First-principles data

Ir(111) surface with a 1/4 ML (2×2) oxygen overlayer in fcc hollow sites, Co atom (in C3CoNO4; bonded to N, 2 C and O, and to Ir of the surface) of reacted Co(CO)3(NO) (split into C2CoNO3 (on Ir) and CO (on Ir and O)), coverage 0.98 per nm²
functional: r2SCAN+rVV10
remark: other products may be lower
bond length Co-N: 1.76 Å
shortest bond length Co-C: 1.77 Å
longest bond length Co-C: 1.98 Å
bond length Co-O: 1.91 Å
bond length Co-Ir (to the surface): 2.84 Å
height above the adsorbate-free surface's top heavy atom: 1.2 Å